Calculated properties

Calculations on p-type transport in beta-MoMgO₄ with r2SCAN with spin–orbit coupling (remark: The holes are so heavy that they may hop rather than move in bands, which the calculation assumes) yield an absolute Seebeck coefficient S(T = 600 K) at doping level N = 1e+18 cm⁻³ of 815 uV/K, an absolute Seebeck coefficient S(T = 600 K) at doping level N = 1e+19 cm⁻³ of 617 uV/K, an absolute Seebeck coefficient S(T = 600 K) at doping level N = 1e+20 cm⁻³ of 419 uV/K and an absolute Seebeck coefficient S(T = 600 K) at doping level N = 1e+21 cm⁻³ of 226 uV/K.